First-principles data

| Compound | Case | Functional | Remark | Result |
|---|---|---|---|---|
| O-covered Ru(10-10) at a coverage of 8.7 O atoms/nm², starting from the clean surface | 0.92 nm² surface cell | r2SCAN+rVV10 | from a provisional projection; r2SCAN+rVV10's magnetism here may be an artefact | mean ICOHP of the intact Ru–Ru back bonds before modification, for surface Ru bonded to 1 O of the added atoms -1.56 eV; ICOHP_avg,after of retained Ru–Ru back bonds for surface Ru coordinated by 1 added O -1.46 eV |
| initially unpassivated RuAl(110) with fluorine adsorbed to an areal density of 8.0 atoms/nm² | 1.00 nm² surface cell | r2SCAN+rVV10 | a rebuilt layer, which a real surface needn't reach; from a provisional projection; r2SCAN+rVV10's magnetism here may be an artefact | bond-averaged ICOHP before surface treatment for the retained back bonds to ruthenium of a raised surface aluminum atom binding 3 added F -2.08 eV; ⟨ICOHP⟩ of intact Al–Ru back bonds after modification (lifted surface Al carrying 3 added F) -2.22 eV |